DFT results

| compound | case | functional | remark | result |
|---|---|---|---|---|
| bare Ru(0001) | reaction Ru(acac)2(CO)2 → Ru(acac)2(CO)* + CO* (Ru(acac)2(CO)2 = bis(acetylacetonato)dicarbonylruthenium) at a full inhibitor layer of acetylacetone (enol) (bound by Hacac → C5H7O2* + ½ H2; 2.5 per nm²), 1.57 nm² cell, gas at 10 Pa | transition-state theory on optB88-vdW//r2SCAN+rVV10 | not checked against measurements; a higher saddle may lie on the way; from a constrained structure, not a true saddle; with estimated vibrations | Arrhenius activation energy of the reaction from the adsorbed state at 250 °C 1.34 eV; log10(k/s⁻¹) from the adsorbed state at 250 °C 0.2; log10 of the one-way (forward) rate per site in s⁻¹ at 250 °C, with no reverse reaction -6.2 |
| 4H-SiC(0001), with one OH on each top Si atom | reaction Ru(PhEt)(Et-chd) → Ru(PhEt)* + Et-chd (with further changes of bonds; Ru(PhEt)(Et-chd) = (1-ethyl-1,4-cyclohexadiene)(ethylbenzene)ruthenium), 0.98 nm² cell | HSE06-D3(BJ)//r2SCAN+rVV10 | r2SCAN+rVV10 missed its lab check on barriers; a lower path may exist; from a constrained structure, not a true saddle; on the hexagonally stacked one of this polytype's two terraces | transition-state energy relative to the separated reactants 1.82 eV |
| W(110) with a (2×1) overlayer of 0.5 ML O in threefold hollow sites | reaction Ru(tmm)(CO)3 → Ru(CO)3* + tmm* (Ru(tmm)(CO)3 = tricarbonyl(trimethylenemethane)ruthenium), 1.13 nm² supercell, gas pressure 10 Pa | transition-state theory on r2SCAN+rVV10 | this method missed its lab check on sticking probabilities; a bond of the adsorbed molecule is much longer than in the gas; a lower, reacted state exists; a structure isn't fully relaxed; the saddle covers only part of the step; the saddle may be that of another motion; with estimated vibrations | log10 of the pre-exponential factor for the reaction from the adsorbed state in s⁻¹ at 250 °C 13.0; log10(k/s⁻¹) from the adsorbed state at 250 °C 1.3 |
| amorphous SiO2 with 4.1 OH per nm² | reaction O-H* + HfCl4 → O-HfCl3* + HCl at a full inhibitor layer of (dimethylamino)dimethyl(3,3,3-trifluoropropyl)silane (bound by SiMe2(C2H4CF3)(NMe2) + H* → SiC5H10F3* + C2H7N; 2.1 per nm²), less one molecule per cell,, 1.45 nm² cell | ωB97M-V//r2SCAN+rVV10 | not checked against measurements; one patch of a glass that a learned potential made; the slab has a lower form | transition-state energy relative to the separated reactants -0.26 eV; energy barrier with respect to the adsorbed state 0.76 eV; ΔETS, inhibited minus uninhibited surface, each at its best site 0.46 eV; adsorbed-product state energy with respect to the isolated reactants -0.71 eV; ΔE_rxn (separated reactants → separated products) -0.30 eV |
| a-HfO2 (6.7 OH/nm²) | reaction [C4H9S]* + LaCp3 → C5H5* + [C4H9S]La(C5H5)2* (LaCp3 = tris(cyclopentadienyl)lanthanum) at a full inhibitor layer of butanethiol (bound by BuSH + OH* → C4H9S* + H2O; 3.3 per nm²), 1.19 nm² supercell, gas pressure 10 Pa | transition-state theory on rev-vdW-DF2//r2SCAN+rVV10 | not checked against measurements; an unconfirmed saddle; one patch of a glass that a learned potential made; with estimated vibrations | Arrhenius activation energy of the reaction from the adsorbed state at 250 °C 1.20 eV; log10(k/s⁻¹) from the adsorbed state at 250 °C 1.6; log10 of the one-way (forward) rate per site in s⁻¹ at 250 °C, with no reverse reaction -4.3 |
| clean (0001) facet of Co | reaction Ru(acac)2(CO)2 → Ru(acac)2(CO)* + CO* (Ru(acac)2(CO)2 = bis(acetylacetonato)dicarbonylruthenium), surface cell area 1.47 nm² | RPBE//r2SCAN+rVV10 | r2SCAN+rVV10 missed its lab check on barriers | transition-state energy relative to the separated reactants 2.87 eV |
| clean TiN(100) surface | reaction Y(MeCp)3 → C18H20Y* + H* (by C-H scission, on the surface's metal atoms; Y(MeCp)3 = tris(methylcyclopentadienyl)yttrium) at a full inhibitor layer of aniline (bound by aniline → C6H6N* + ½ H2; 4.5 per nm²), surface cell area 1.78 nm² | optB88-vdW//r2SCAN+rVV10 | not checked against measurements; a higher saddle may lie on the way; from a constrained structure, not a true saddle | transition-state energy relative to the separated reactants 2.59 eV; energy barrier with respect to the adsorbed state 3.35 eV; ΔETS, inhibited minus uninhibited surface, each at its best site 2.65 eV |
| clean (111) facet of Cu | (tert-butylimido)tris(dimethylamido)tantalum adsorbed on a full inhibitor layer of butanethiol (bound by BuSH → C4H9S* + ½ H2; 6.1 per nm²), surface cell area 1.48 nm² | transition-state theory on optB88-vdW//r2SCAN+rVV10 | not checked against measurements; with estimated vibrations | log10 of the first-order rate constant for molecular desorption in s⁻¹ at 150 °C 11.4; log10 of the first-order rate constant for molecular desorption in s⁻¹ at 250 °C 13.0 |
| a-Al2O3 (7.2 OH/nm²) | reaction O-H* + MoO2Cl2 → O-MoO2Cl* + HCl at a full inhibitor layer of (dimethylamino)dimethyl(octyl)silane (bound by SiMe2(nOct)(NMe2) + H* → SiC10H23* + C2H7N; 2.7 per nm²), less one molecule per cell,, 1.11 nm² supercell, gas pressure 10 Pa | transition-state theory on HSE06-D3(BJ)//r2SCAN+rVV10 | not checked against measurements; from a constrained structure, not a true saddle; one patch of a glass that a learned potential made; the slab has a lower form; the top may be a constrained point on the way into the layer; with estimated vibrations | log10(k/s⁻¹) from the adsorbed state at 400 °C 10.6; log10 of the reactive sticking probability at 400 °C -2.1 |
| Cl-capped silicon (100)-(2×1) surface, one Cl on each atom of the dimers | reaction Cl* + Hf(MeCp)2Me(OMe) → Me* + Hf(MeCp)2Cl(OMe) (Hf(MeCp)2Me(OMe) = methoxo(methyl)bis(methylcyclopentadienyl)hafnium), 1.18 nm² supercell, gas pressure 10 Pa | transition-state theory on rev-vdW-DF2//r2SCAN+rVV10 | this method missed its lab check on sticking probabilities; a lower path may exist; the saddle covers only part of the step | Arrhenius activation energy of the reaction from the adsorbed state at 250 °C 0.65 eV; log10(k/s⁻¹) from the adsorbed state at 250 °C 5.5; log10 kr (reverse reaction, kr in s⁻¹) at 250 °C -5.1; log10 of the reactive sticking probability at 250 °C -8.5 |
| native cobalt oxide, modelled as wurtzite CoO(0001) with 5.7 bridging OH/nm² | reaction MoO2Cl2 → MoO2Cl2* (between the inhibitors) at a full inhibitor layer of 3-hexyne (bound by hexyne + H* → C6H11*; 2.8 per nm²), less one molecule per cell,, 1.40 nm² supercell, gas pressure 10 Pa | transition-state theory on rev-vdW-DF2//r2SCAN+rVV10 | not checked against measurements; a lower path may exist; a surface atom is drawn up, over an unknown barrier; from a constrained structure, not a true saddle; the reference layer relaxed to a lower form; the top may be a constrained point on the way into the layer; this method nearly closes the oxide's gap; with estimated vibrations | log₁₀ of the net reaction rate per surface site (s⁻¹) at 250 °C, side reactions ignored -4.6; log₁₀ of the net reaction rate per surface site (s⁻¹) at 400 °C, side reactions ignored -1.1; log₁₀ of the net reaction rate per surface site (s⁻¹) at 550 °C, side reactions ignored -2.5 |